Computed values

* Al_5 cluster supported on a MoSe2 monolayer, unreacted with the surface: r2SCAN+rVV10 (remark: this method missed its lab check) ΔE(upright or heaped − flat-lying) -0.03 eV
* Zn5 cluster adsorbed on the bare (100) surface of distorted cubic TaN, unreacted with the surface: DFT-PBEsol (remark: the same calculation in r2SCAN+rVV10 missed its lab check; a larger cell may hold a lower, longer shape; a soft, vacancy-free slab, unlike the real crystal) ΔE(upright or heaped − flat-lying) 0.48 eV
* cluster of 5 Re atoms on Rh(111), unreacted with the surface: r2SCAN+rVV10 (remark: this method missed its lab check; the slab's magnetism may be an artefact) ΔE(upright or heaped − flat-lying) 0.29 eV
* Mg4 cluster adsorbed on clean GaAs(110), unreacted with the surface: DFT-PBEsol (remark: the same calculation in r2SCAN+rVV10 missed its lab check; a larger cell may hold a lower, longer shape; the heaped form may be barely stable, or a saddle; the flat form isn't level) ΔE(upright or heaped − flat-lying) 1.35 eV
* Pd5 on S-deficient monolayer MoS2 (freestanding, one S vacancy per 16 top S sites), unreacted with the surface: DFT-PBEsol (remark: the same calculation in r2SCAN+rVV10 missed its lab check; the flat form isn't level) ΔE(upright or heaped − flat-lying) 0.22 eV
* Re_4 on α-Al2O3(0001) with 15.3 μ-OH per nm² (hydroxylated surface), unreacted with the surface: DFT-PBEsol (remark: the same calculation in r2SCAN+rVV10 missed its lab check; the flat form isn't level) ΔE(upright or heaped − flat-lying) -0.18 eV
* 6-atom Al cluster on TiN(111) capped by 1 ML F occupying the N sites of the following layer, unreacted with the surface: DFT-PBEsol (remark: the same calculation in r2SCAN+rVV10 missed its lab check; rests on an intact structure that is metastable against reacting with the surface; an idealized termination) ΔE(upright or heaped − flat-lying) -0.92 eV
* Zn2 cluster adsorbed on clean TaC(100), unreacted with the surface: DFT-PBEsol (remark: the same calculation in r2SCAN+rVV10 missed its lab check) ΔE(upright or heaped − flat-lying) 1.00 eV